Calculated properties

DFT-r2SCAN run on wurtzite AlN with Sc on 25% of the cation sites, with the dopants confined to every second basal plane, stress-free, Al36Sc12N48 cell, single domain finished: piezoelectric constant e33 = 1.80 C/m², piezoelectric constant e31 = -0.60 C/m², piezoelectric constant e15 = -0.29 C/m², piezoelectric constant e31,f of a clamped film = -1.42 C/m²
PBEsol on HSE06 geometries run on β-trisilicon tetranitride (P6_3/m, #176), interstitial hydrogen atom paired with the nitrogen vacancy (H_{i}–V_{N}), charge -1, spin 1/2, on the N site with 3 Si at a mean 1.74 Å, about C1 symmetry, nucleus: Si with 3 N at 1.79 to 1.82 Å, 2.79 Å from the atom with the most spin (remark: this charge is never the stable one) finished: net spin on the atom (in its Voronoi cell) = 0.135 electrons
RPBE//r2SCAN+rVV10 run on α-cristobalite SiO2(101) with 4.9 single silanols per nm², reaction O-Hf(OEt)3* → O-HfH(OEt)2* + MeCH=O (β-hydride elimination; following O-H* + Hf(OEt)4 → O-Hf(OEt)3* + EtOH; the grafted Hf is bonded to one O and one OH of the surface), 1.63 nm² cell (remark: not checked against measurements) finished: reaction energy (to the separated products) = 2.00 eV, reaction energy (to the adsorbed products, before desorption) = 1.68 eV, desorption energy of the gaseous product = 0.33 eV
DFT-HSE06 run on elemental silicon, interstitial nitrogen atom (N_{i}), net magnetization 1 μB (q = 0), 0 μB (q = -1), metastable geometry for q = -1 finished: mass-weighted displacement ΔQ between the charge states (0/-1) = 2.52 amu^½ Å, largest displacement of an atom between the charge states (0/-1) = 0.29 Å
DFT-r2SCAN run on molybdenum (Im-3m, #229), substrate-free layer, 0.63 nm thick, parallel to the (100) plane, 4 monolayers (remark: magnetic here, unlike the bulk, perhaps spuriously; functionals differ widely on its moments) finished: density of states at the Fermi level = 1.01 states/(eV atom)
scalar-relativistic r2SCAN run on free pair of neutral niobium and rhodium atoms, sign convention: + for a positive Rh end, state: lowest found finished: dipole moment (0.7 Å apart) = -2.07 D, dipole moment (0.8 Å apart) = -3.13 D, dipole moment (0.9 Å apart) = -3.32 D, dipole moment (1 Å apart) = -3.36 D, dipole moment (1.1 Å apart) = -3.08 D, dipole moment (1.2 Å apart) = -1.09 D
DFT-r2SCAN run on amorphous oxide with a metal composition of In:Ga:Zn = 5:1:6, O atom (bonded to 2 In and 2 Zn; 3.36 Å from the defect) at an O vacancy (charge +2; the missing O was bonded to 1 In and 3 Zn; nearest metals Zn at 1.8 Å, Zn at 2.4 Å, Zn at 2.5 Å, Zn at 2.9 Å and In at 3.2 Å) (remark: not checked against measurements; a learned potential made the glass; without the cell's charged background, about 0.2 eV higher per unit of positive charge; with the core hole its sign may differ) finished: initial-state O 1s binding-energy shift (relative to its element's mean in the defect-free film) = -0.22 eV, initial-state O 1s binding-energy shift (relative to the same atom without the defect) = -0.13 eV
DFT-r2SCAN run on amorphous InGaZnO4 of low density (5.53 g/cm³), Zn atom (bonded to 4 O; 2.66 Å from the defect) at interstitial H (charge +1; as a hydroxyl; nearest metals In at 2.5 Å, Zn at 2.6 Å, In at 2.6 Å, Zn at 2.7 Å and Ga at 2.9 Å) (remark: not checked against measurements; a learned potential made the glass; includes a lasting rearrangement of the glass; without the cell's charged background, about 0.2 eV higher per unit of positive charge; with the core hole its sign may differ) finished: initial-state Zn 1s binding-energy shift (relative to its element's mean in the defect-free film) = 0.05 eV, initial-state Zn 1s binding-energy shift (relative to the same atom without the defect) = -0.21 eV
ωB97X-D3(BJ) run on gaseous CrO2(NH2)2, name: diamidodioxochromium (remark: a structure keeps a stray imaginary mode) finished: Cr-O distance (center to ligand) = 1.545 Å, Cr-N distance (center to ligand) = 1.805 Å, N-Cr-N angle = 111 degrees, N-Cr-O angle = 108 degrees, O-Cr-O angle = 114 degrees
ωB97M(2)//PBE0-D3(BJ) run on gas-phase reaction InI2 → InI + I (remark: not checked against measurements) finished: bond dissociation enthalpy at 298 K = 94.9 kJ/mol
r2SCAN on HSE06 geometries run on ferroelectric orthorhombic hafnium(IV) oxide, oxygen interstitial paired with an interstitial hydrogen atom (O_{i}–H_{i}), charge 0, spin 1/2, about C1 symmetry, nucleus: H with 1 O at 0.99 Å and 1 Hf at 2.26 Å, part of the defect, 3.2 Å from the atom with the most spin (remark: this charge is never the stable one; the electron may be partly the host's own) finished: isotropic ¹H hyperfine coupling a = 4.64 MHz, axial ¹H hyperfine coupling b (A∥ = a + 2b) = 2.34 MHz, net spin on the atom (in its Voronoi cell) = 0.003 electrons
DLPNO-CCSD(T)/CBS//B3LYP-D4 plus ωB97M-V/SMD solvation run on the aqueous reaction HCl + GeH3(OH) → H2O + GeH3Cl, undissociated molecules at 1 mol/L in pure water, no explicit solvent (remark: checked against only a few measurements) finished: Gibbs energy of reaction at 25 °C = -50.0 kJ/mol